Computed values

Calculations on Cd₂Au₃AgO₈ [P-1] with PBEsol yield a V/N of 13 A^3/atom.